Simulation summary

ThSi2 [P6/mmm], (11-20) surface / r²SCAN+rVV10 / surface energy: 1.17 J/m2
tetragonal CaPtSi2Zn [I4mm], (100)-oriented surface / r2SCAN / surface energy: 1.02 J/m2
orthorhombic In5Lu3 [Cmcm], (001)-oriented surface / PBE / surface energy: 0.88 J/m2
tetragonal GaMg2 [I4/mmm], (113)-oriented surface / r2SCAN / surface energy: 0.60 J/m2
orthorhombic AuGa [Pnma], (011)-oriented surface / r2SCAN / surface energy: 0.76 J/m2
tetragonal Ge2Pd2Sr [I4/mmm], (103)-oriented surface / r²SCAN+rVV10 / surface energy: 1.00 J/m2
tetragonal Al3GeLa [I4mm], (110)-oriented surface / PBE / surface energy: 0.74 J/m2
double perovskite barium magnesium tungstate, (111)-oriented surface / r2SCAN / surface energy: 1.24 J/m2
cubic scandium trifluoride, (110)-oriented surface / r2SCAN / surface energy: 0.82 J/m2
tetragonal Al2Hf2LiMg [P-4m2], (001)-oriented surface / PBE / surface energy: 1.09 J/m2
monoclinic Ba2BiNZn [P2_1/m], (10-1)-oriented surface / r²SCAN+rVV10 / surface energy: 0.56 J/m2
cubic Pd4RbSr [F-43m], (100)-oriented surface / LDA / surface energy: 1.16 J/m2
Pt3Te2 [R32], (10-10) surface / r2SCAN / surface energy: 0.73 J/m2
hexagonal Ir3SiZr5 [P6_3/mcm], (11-21)-oriented surface / r2SCAN / surface energy: 1.65 J/m2
monoclinic NiTh [P2_1/m], (10-1)-oriented surface, spin polarization neglected / PBE / surface energy: 1.18 J/m2
tetragonal Ge2Hf2LiNa [P-4m2], (001)-oriented surface / PBE / surface energy: 0.47 J/m2